- Chevrel-phase CoMo6Se8: PBE DOS within ~0.4 eV of EF 0.684 states/eV per atom, spin polarisation near the Fermi level -19.21 %, max. atomic spin moment ms 2.052 Bohr magnetons
- B2 MnPd: r2SCAN DOS within ~0.4 eV of EF 0.480 states/eV per atom, max. atomic spin moment ms 4.005 Bohr magnetons [expt.: MnPd (CuAuI type, P4/mmm): ordered moment = 4.4 μB (for Mn, 298 K, neutron diffraction)]
- C5GePb6 in P3m1, no. 156: r2SCAN+rVV10 DOS within ~0.4 eV of EF 0.159 states/eV per atom
- CoAgAl2 in P4/mmm, spins alternating (100) planes: LDA DOS within ~0.4 eV of EF 0.465 states/eV per atom, max. atomic spin moment ms 0.000 Bohr magnetons, ΔE vs. the FM-initialized calculation 1.82 meV per Co atom
- Mo2Se3Te5W2 in Pm, no. 6, +1.5% biaxial strain in the (001) plane, other dimensions held: r2SCAN+D3(BJ) DOS within ~0.4 eV of EF 0.264 states/eV per atom, strain energy 6.575 meV/atom, avg. in-plane stress (+ = tension) 2.825 GPa
- AgIn in P2/m, no. 10: PBE DOS within ~0.4 eV of EF 0.324 states/eV per atom
- α-pentatantalum trisilicide, -0.5% biaxial strain in the (110) plane: PBEsol DOS within ~0.4 eV of EF 0.363 states/eV per atom, strain energy 1.161 meV/atom, avg. in-plane stress (+ = tension) -2.241 GPa
- MoReS3Se in P-6m2, +3% biaxial strain in the (0001) plane, other dimensions held: PBE DOS within ~0.4 eV of EF 0.503 states/eV per atom
- Al8Mn4Ti in I4/mmm, no. 139, +4.5% shear strain between [110] and [001]: PBE DOS within ~0.4 eV of EF 0.739 states/eV per atom, strain energy 6.681 meV/atom, shear stress 3.404 GPa
- delta-molybdenum mononitride in P6_3mc, no. 186, +1.6% biaxial strain in the (0001) plane: optB86b-vdW DOS within ~0.4 eV of EF 0.381 states/eV per atom
- InGa5N3Sb3 in Cm: PBEsol DOS within ~0.4 eV of EF 0.213 states/eV per atom
- Mn2Zr in P6_3/mmc, no. 194, on the lattice of TiMn2: LAK DOS within ~0.4 eV of EF 1.077 states/eV per atom